Relaxed structures from a DFT study of these cases:
- interstitial Br in Pd (Fm-3m)
- a neutral Pd vacancy in Pd (Fm-3m)
- Br trapped at a vacancy in Pd (Fm-3m)
- Br migration by the interstitial mechanism in Pd (Fm-3m)

They can include metastable forms, forms that only their symmetry keeps from distorting, and reference structures, such as a clean host or a free molecule. Many lattices were held, and may come from another functional. Learned potentials proposed many of the starting structures, and made any amorphous part.

A supercell (1 Br and 108 Pd atoms), relaxed in r2SCAN:
109
Lattice="0 -11.7444 0 -11.7444 0 0 0 0 -11.7444" pbc="T T T"
Br -9.765 -9.774 -9.785
Pd -7.46 -9.793 -9.787
Pd -3.915 -9.787 -9.787
Pd -0.337 -9.793 -9.788
Pd -5.799 -7.756 -9.787
Pd -2.023 -7.762 -9.787
Pd -9.794 -7.466 -9.788
Pd -7.757 -5.801 -9.787
Pd -3.913 -5.832 -9.787
Pd -0.075 -5.796 -9.787
Pd -9.787 -3.915 -9.787
Pd -5.831 -3.914 -9.787
Pd -1.999 -3.914 -9.787
Pd -7.761 -2.025 -9.787
Pd -3.913 -2 -9.787
Pd -0.071 -2.029 -9.787
Pd -9.794 -0.344 -9.788
Pd -5.795 -0.077 -9.787
Pd -2.026 -0.07 -9.787
Pd -5.797 -9.788 -7.755
Pd -2.025 -9.788 -7.761
Pd -7.808 -7.809 -7.809
Pd -3.912 -7.807 -7.807
Pd -0.023 -7.806 -7.806
Pd -5.856 -5.857 -7.809
Pd -1.973 -5.856 -7.809
Pd -9.787 -5.799 -7.756
Pd -7.806 -3.914 -7.807
Pd -3.915 -3.916 -7.799
Pd -0.023 -3.913 -7.805
Pd -9.787 -2.027 -7.76
Pd -5.856 -1.973 -7.809
Pd -1.973 -1.974 -7.808
Pd -7.806 -0.023 -7.807
Pd -3.912 -0.024 -7.805
Pd -0.025 -0.026 -7.804
Pd -9.795 -9.793 -7.475
Pd -5.857 -7.809 -5.857
Pd -1.972 -7.809 -5.857
Pd -7.809 -5.858 -5.857
Pd -3.915 -5.861 -5.86
Pd -0.021 -5.856 -5.856
Pd -5.86 -3.916 -5.86
Pd -1.97 -3.915 -5.86
Pd -7.808 -1.973 -5.857
Pd -3.915 -1.971 -5.86
Pd -0.021 -1.975 -5.855
Pd -5.856 -0.021 -5.856
Pd -1.974 -0.022 -5.855
Pd -7.759 -9.788 -5.803
Pd -3.913 -9.787 -5.831
Pd -0.073 -9.788 -5.798
Pd -9.787 -7.759 -5.802
Pd -9.786 -3.914 -5.831
Pd -9.787 -0.074 -5.799
Pd -9.787 -9.787 -3.915
Pd -5.831 -9.787 -3.915
Pd -1.999 -9.787 -3.915
Pd -7.806 -7.807 -3.915
Pd -3.915 -7.8 -3.915
Pd -0.023 -7.806 -3.915
Pd -5.861 -5.861 -3.915
Pd -1.97 -5.86 -3.915
Pd -9.786 -5.832 -3.915
Pd -7.799 -3.916 -3.915
Pd -3.916 -3.916 -3.915
Pd -0.029 -3.916 -3.915
Pd -9.786 -2 -3.915
Pd -5.86 -1.97 -3.915
Pd -1.97 -1.971 -3.915
Pd -7.805 -0.023 -3.915
Pd -3.915 -0.03 -3.915
Pd -0.024 -0.025 -3.915
Pd -7.759 -9.787 -2.027
Pd -3.913 -9.787 -1.999
Pd -0.073 -9.787 -2.031
Pd -9.787 -7.759 -2.027
Pd -5.857 -7.809 -1.973
Pd -1.973 -7.809 -1.973
Pd -7.808 -5.858 -1.972
Pd -3.915 -5.861 -1.969
Pd -0.021 -5.856 -1.974
Pd -9.786 -3.914 -1.999
Pd -5.86 -3.916 -1.969
Pd -1.97 -3.916 -1.97
Pd -7.808 -1.973 -1.973
Pd -3.915 -1.971 -1.97
Pd -0.021 -1.975 -1.974
Pd -9.787 -0.073 -2.03
Pd -5.856 -0.021 -1.974
Pd -1.974 -0.021 -1.974
Pd -9.795 -9.793 -0.352
Pd -5.796 -9.788 -0.075
Pd -2.025 -9.787 -0.069
Pd -9.787 -5.798 -0.074
Pd -9.787 -2.027 -0.07
Pd -7.808 -7.809 -0.021
Pd -3.912 -7.806 -0.023
Pd -0.023 -7.805 -0.024
Pd -5.857 -5.857 -0.021
Pd -1.973 -5.856 -0.021
Pd -7.806 -3.914 -0.023
Pd -3.915 -3.916 -0.03
Pd -0.023 -3.913 -0.024
Pd -5.856 -1.974 -0.021
Pd -1.973 -1.974 -0.021
Pd -7.806 -0.023 -0.023
Pd -3.912 -0.024 -0.024
Pd -0.025 -0.026 -0.026

A supercell (1 Br and 107 Pd atoms), relaxed in r2SCAN:
108
Lattice="0 -11.7444 0 -11.7444 0 0 0 0 -11.7444" pbc="T T T"
Pd -1.985 -9.756 -11.742
Br -0.032 -0.049 -11.74
Pd -9.756 -11.742 -9.757
Pd -1.989 -11.741 -9.752
Pd -11.742 -9.755 -9.755
Pd -7.819 -9.778 -9.78
Pd -3.927 -9.778 -9.779
Pd -9.778 -7.819 -9.779
Pd -5.872 -7.825 -9.785
Pd -1.965 -7.819 -9.779
Pd -7.824 -5.873 -9.785
Pd -3.92 -5.873 -9.785
Pd 0 -5.873 -9.784
Pd -9.777 -3.928 -9.778
Pd -5.872 -3.92 -9.786
Pd -1.967 -3.929 -9.777
Pd -11.743 -1.992 -9.751
Pd -7.817 -1.966 -9.778
Pd -3.927 -1.966 -9.777
Pd -5.872 0 -9.784
Pd -9.778 -9.778 -7.818
Pd -5.872 -9.785 -7.825
Pd -1.965 -9.777 -7.818
Pd -7.825 -7.826 -7.826
Pd -3.919 -7.826 -7.826
Pd 0 -7.823 -7.823
Pd -9.784 -5.873 -7.825
Pd -5.872 -5.873 -7.827
Pd -1.96 -5.873 -7.825
Pd -7.824 -3.92 -7.825
Pd -3.92 -3.92 -7.825
Pd 0 -3.921 -7.824
Pd -9.777 -1.967 -7.818
Pd -5.872 -1.96 -7.825
Pd -1.967 -1.967 -7.817
Pd -11.743 0.001 -7.822
Pd -7.823 0 -7.824
Pd -3.921 0 -7.824
Pd -7.825 -9.785 -5.872
Pd -3.919 -9.785 -5.872
Pd 0.001 -9.783 -5.873
Pd -9.784 -7.825 -5.872
Pd -5.872 -7.828 -5.872
Pd -1.96 -7.825 -5.872
Pd -7.827 -5.873 -5.872
Pd -3.918 -5.873 -5.872
Pd 0 -5.873 -5.872
Pd -9.785 -3.92 -5.873
Pd -5.872 -3.918 -5.872
Pd -1.96 -3.92 -5.872
Pd -7.824 -1.961 -5.872
Pd -3.92 -1.96 -5.872
Pd 0 -1.962 -5.873
Pd -9.782 0 -5.873
Pd -5.872 0 -5.872
Pd -1.961 0 -5.872
Pd -9.778 -9.779 -3.926
Pd -5.872 -9.785 -3.92
Pd -1.964 -9.778 -3.927
Pd -7.825 -7.826 -3.919
Pd -3.919 -7.826 -3.919
Pd 0.001 -7.824 -3.922
Pd -9.784 -5.873 -3.92
Pd -5.872 -5.873 -3.917
Pd -1.96 -5.873 -3.92
Pd -7.825 -3.92 -3.92
Pd -3.919 -3.92 -3.92
Pd 0 -3.921 -3.921
Pd -9.777 -1.966 -3.928
Pd -5.872 -1.96 -3.92
Pd -1.966 -1.966 -3.927
Pd -11.743 0 -3.923
Pd -7.824 0 -3.921
Pd -3.92 0 -3.92
Pd -9.757 -11.742 -1.988
Pd -1.988 -11.741 -1.991
Pd -11.742 -9.756 -1.988
Pd -7.819 -9.779 -1.965
Pd -3.926 -9.779 -1.966
Pd -9.778 -7.819 -1.966
Pd -5.872 -7.826 -1.96
Pd -1.965 -7.82 -1.966
Pd -7.825 -5.873 -1.961
Pd -3.919 -5.873 -1.96
Pd 0 -5.873 -1.962
Pd -9.777 -3.928 -1.967
Pd -5.872 -3.92 -1.96
Pd -1.966 -3.928 -1.967
Pd -11.741 -1.992 -1.993
Pd -7.819 -1.965 -1.966
Pd -3.926 -1.966 -1.967
Pd -5.873 0 -1.961
Pd -9.759 -9.757 -0.001
Pd -5.873 -9.783 -0.001
Pd -11.743 -7.824 0
Pd -7.823 -7.823 -0.001
Pd -3.92 -7.825 -0.001
Pd -9.782 -5.873 -0.001
Pd -5.872 -5.873 -0.001
Pd -1.961 -5.874 -0.001
Pd -7.824 -3.92 -0.001
Pd -3.921 -3.921 -0.001
Pd 0.001 -3.925 -0.001
Pd -9.754 -1.99 0.001
Pd -5.872 -1.961 0
Pd -1.993 -1.994 0.001
Pd -7.824 0.001 0
Pd -3.922 0.001 0
